Crystal; Space group; Case; Method; Remark; Result
ordinary Si-Si bond in the interfacial region of SiO2 on relaxed Si0.5Ge0.5(001); -; 0.7 Å into the Si0.5Ge0.5 from interface 2, total charge 0, reaction: Si-Si + HF → Si-F + H-Si; RPBE; "one path at one site in one model; not checked against measurements"; "activation energy of the forward reaction 1.39 eV; activation energy of the reverse reaction 1.48 eV; energy of the final state relative to the initial state -0.09 eV"
wurtzite AlN; No. 186; Mg_{Al}-Hf_{Al} complex, charge 0, atom: N with 2 Al at 1.86 Å, 1 Hf at 1.98 Å and 1 Mg at 2.07 Å, 2.0 Å from the defect; r2SCAN meta-GGA; -; "N Bader charge q (ground state) -2.11 e; Bader charge difference Δq of N (defective minus pristine crystal) 0.29 e"
clean Ir(111); -; "band of the antisymmetric Si-F stretch of F bonded to Si (the higher in wavenumber of 2 such; one mode per cell) at the reacting site before the step F* + SiF3* → SiF4 (earlier: SiF4 dissociates at its bond to F), A_cell = 1.0 nm²"; r2SCAN+rVV10; not checked against measurements; IR intensity per cell from the dynamic dipole normal to the surface 0.0 km/mol
hydroxylated monoclinic HfO2(001), with 7.6 bridging OH per nm²; -; reaction O-H* + AlEt3 → O-AlEt2* + C2H6 (first ligand exchange), 1.06 nm² cell; transition-state theory on rev-vdW-DF2//r2SCAN+rVV10; r2SCAN+rVV10 missed its lab check on barriers; "common logarithm of the rate coefficient in s⁻¹ for reaction from the adsorbed state at T = 100 °C 10.9; common logarithm of the rate coefficient in s⁻¹ for reaction from the adsorbed state at T = 200 °C 11.3; common logarithm of the rate coefficient in s⁻¹ for reaction from the adsorbed state at T = 300 °C 11.6; common logarithm of the rate coefficient in s⁻¹ for reaction from the adsorbed state at T = 400 °C 11.8"